With RPBE//rev-vdW-DF2, we obtain for the step in which adsorbed CH2CHCHCH and adsorbed O react to give adsorbed CHCHCHCH and adsorbed OH on Ru(0001) an E_a relative to separately adsorbed reactants of 1.66 eV.